First-principles data

According to PBEsol, InSnSb in P6_3mc, No. 186 has a bulk modulus B of 40 GPa. According to PBEsol, CuTl3Sb2Te2 in P-4m2 has a bulk modulus B of 40 GPa. According to PBEsol, TiCo2P2 in P-3m1, No. 164 has a bulk modulus B of 192 GPa. According to MACE-MPA-0 (machine-learned potential), ReAlB4 in P6/mmm has a bulk modulus B of 389 GPa. According to PBEsol, Au2AgGa in R-3m, No. 166 has a bulk modulus B of 130 GPa. According to PET-OMat-S (machine-learned potential), Mg4ZnS2SeTe2 in Cm, No. 8 has a bulk modulus B of 44 GPa. At the PET-OMAD-S (machine-learned potential) level, Mo2WAl in Fm-3m, No. 225 shows a bulk modulus B of 224 GPa. According to SevenNet-0 (machine-learned potential), NbCo3Al2 in P4/mmm, No. 123 has a bulk modulus B of 197 GPa. At the PET-MAD-S 1.6 (machine-learned potential) level, Ti4MoPd3 in P4/mmm, No. 123 shows a bulk modulus B of 150 GPa. According to PET-MAD-S 1.6+D3(BJ) (machine-learned potential), Cs2K3NaH4Br2 in Amm2, No. 38 has a bulk modulus B of 12 GPa. At the PBEsol level, CdHgC4N4SeS3 in P1, No. 1 shows a bulk modulus B of 4 GPa. At the PBEsol level, Hg4MgZnSe4Te2 in C222 shows a bulk modulus B of 49 GPa.